Computed values

r2SCAN+rVV10 predicts that the (101) surface of marcasite-type ruthenium diantimonide has an electron work function of 4.74 eV.
VASP (tuned hybrid, single points) predicts that a hole in MgO at strains of +0.7% and 0% has a migration barrier of 0.175 eV.
HSE06 predicts that CsLiO (Cmce) has a calculated smallest direct gap of 3.73 eV.
r2SCAN+rVV10 predicts that alpha-lead tin fluoride has a magnetic moment of 0.00 μB per atom.
r2SCAN+rVV10 gives Zn2GeSe4 (I-42m) a formation enthalpy of -0.60 eV atom⁻¹.
HSE06 predicts that KLi2Sb (P63/mmc) has a calculated smallest direct gap of 1.10 eV.
r2SCAN+rVV10 gives the (0001) surface of CsBaSrPt (P3m1) a surface energy per unit area of 0.23 J m-2.
VASP (PBEsol) predicts that the Al Σ11(113) GB with P and Sc solutes has a grain boundary energy (GBE) of -0.109 J m-2, an interfacial separation energy of 1.74 J m-2 and a GB excess volume of 1.15 Å.
Our DFT code (PBEsol) gives Si: the Si(001) surface with 6 F added, structure df9ae3 an energy relative to the starting structure of 2.26 eV.
Our DFT code (PBE) predicts that the Ir3Rh-covered iridium (111) slab strained by +2% has a d-band center εd of -2.24 eV, a lowest energy of exchange with the subsurface layer of -0.03 eV, an upward shift of OH from the scaling line of -0.03 eV, an ORR overpotential η_ORR of 1.29 V and an overpotential for HER of 0.41 V.
PBE predicts that the (100) surface of SrAc3 (Pm-3m) has a surface energy per unit area of 0.59 J m-2.
r²SCAN predicts that ThIrSi3 (I4mm) has a magnetic moment of 0.00 μB per atom.
VASP (PBEsol) gives GaAs, doped with 10^19.2 cm⁻³ Zn, grown at 720 °C with anion share 0.75 and 10^−1 bar of hydrogen, annealed at 550 °C a log₁₀ of the free-hole density nh in cm⁻³ of 19.20, an acceptor ionization energy EA of 0.0212 eV, a log10 of the compensating charge density in e/cm³ of 14.67 and a supersaturation (μ − μ_sat) of -0.718 eV.
RPBE predicts that NdNi4In (F-43m) (compare: mixture) (remark: 4f levels left out) has a GGA-RPBE atomic volume of 15.77 Å³/atom and a ΔEf (RPBE) of -0.297 eV atom⁻¹.
r²SCAN predicts that interstitial H in SrLaAl6 (P4/nmm) has a binding energy Eb of one inserted H atom of 0.68 eV, a ΔV on adding one H atom of -1.7 Å3 and a difference in total cell magnetic moment (with minus without one interstitial H atom) of 1.18 μ_B.
r²SCAN predicts that the (11-2) surface of BaCuC (C2/m) has a surface energy per unit area of 0.43 J m-2.
Our DFT code (LDA, rigid bands) gives the H–Ge2Si1Ge3–H film at a strain of −2.5% and a sheet electron concentration of 1.5 × 10¹³ cm⁻² an electric-field-induced band gap shift of -98 meV.
r2SCAN+rVV10 predicts that CsTlF2 (P21/m) has a calculated density of 6.56 g/cm^3, a formation energy with respect to competing phases of 31 meV/atom and an atomisation energy per atom of 3.60 eV atom⁻¹.
r²SCAN gives ZrCu5Sb (P4/nmm) a formation enthalpy of -0.17 eV atom⁻¹.
PBEsol barriers and modes in the five-frequency model predicts that an isolated Ge atom in bulk Cu subjected to +0.4 GPa at 520 °C (remark: positive pressure is hydrostatic tension) has a decimal logarithm of the solute diffusion coefficient in square centimetres per second of -13.79.
Our DFT code (r2SCAN) predicts that CuGaO2, doped with 10^20.45 cm⁻³ Mg, grown at 950 °C with anion share 0.66 and copper share 1 has a log₁₀ of the free-hole density nh in cm⁻³ of 19.91 and a supersaturation (μ − μ_sat) of -0.605 eV.
PBEsol gives ErNiGe2 (Cmcm) a formation enthalpy of -0.74 eV atom⁻¹.
LDA gives NaLi3SiO4 (P1) a calculated density of 2.61 g/cm^3.
HSE06 configuration-coordinate curves (equal parabolas), with PBE+U band edges corrected to HSE06 predicts that Ba in Al12Ga24N36 has a nonradiative hole capture barrier of 0.463 eV.